Computed values

DFT (r2SCAN) run on Al3In3P5Sb [P3m1] finished: lattice constant a = 4.083 Å, unit-cell parameter c = 20.25 Å, density ρ = 3.988 g/cc, ⟨dNN⟩ = 2.468 Å
DFT-PBEsol run on RuCuBi2O6 [R3] (remark: not the ground state; doubtful: the cell's symmetry or starting geometry may have kept it from a lower structure) finished: lattice constant a = 5.654 Å, unit-cell parameter c = 14.17 Å, density ρ = 8.615 g/cc, ⟨dNN⟩ = 2.013 Å, shortest Ru–X distance (X in the first shell) = 1.949 Å, distance from Ru to its farthest first-shell neighbor = 1.984 Å
DFT (r2SCAN) run on NScZr [P-6m2], under biaxial strain of -0.75% in the (11-20) plane finished: lattice constant a = 3.174 Å, unit-cell parameter c = 10.77 Å, density ρ = 5.283 g/cc, ⟨dNN⟩ = 2.356 Å, shortest N–X distance (X in the first shell) = 2.163 Å, distance from N to its farthest first-shell neighbor = 2.322 Å
DFT (r2SCAN) run on CsCl-type rhodium aluminide, under biaxial strain of +1% in the (111) plane finished: lattice constant a = 2.991 Å, density ρ = 8.063 g/cc, ⟨dNN⟩ = 2.561 Å, shortest Al–X distance (X in the first shell) = 2.561 Å, distance from Al to its farthest first-shell neighbor = 2.600 Å, εzz (z normal to the (111) plane) = -0.684 % [lab value: unstrained RhAl (CsCl type, Pm-3m): a = 2.99 Å; unstrained RhAl (Pm-3m): density = 8.1 g/cm³ (X-ray)]
hybrid DFT (HSE06) run on MgS2Te2Zn3 [C2], under uniaxial strain of -0.8% in the [100] direction finished: lattice constant a = 12.87 Å, lattice constant b = 5.870 Å, unit-cell parameter c = 5.876 Å, density ρ = 4.500 g/cc, ⟨dNN⟩ = 2.451 Å, shortest Te–X distance (X in the first shell) = 2.635 Å
DFT (r2SCAN) run on Al2WZn [I-4m2] finished: lattice constant a = 3.703 Å, unit-cell parameter c = 8.457 Å, density ρ = 8.684 g/cc, ⟨dNN⟩ = 2.618 Å, shortest Zn–X distance (X in the first shell) = 2.618 Å, distance from Zn to its farthest first-shell neighbor = 2.810 Å
DFT (r2SCAN) run on α-Si3N4 [P31c] finished: lattice constant a = 7.752 Å, unit-cell parameter c = 5.619 Å, density ρ = 3.186 g/cc, ⟨dNN⟩ = 1.727 Å, average distance from Si to its 4 nearest neighbors = 1.735 Å [lab value: a = 7.748, c = 5.617 Å (α, polycrystal, X-ray diffraction), density = 3.2 g/cm³ (α, 300 K)]
DFT (r2SCAN) run on GaNi2Y2 [Immm], under biaxial strain of +1.5% in the (001) plane finished: lattice constant a = 4.233 Å, lattice constant b = 5.404 Å, unit-cell parameter c = 8.141 Å, density ρ = 6.507 g/cc, ⟨dNN⟩ = 2.637 Å, shortest Ni–X distance (X in the first shell) = 2.488 Å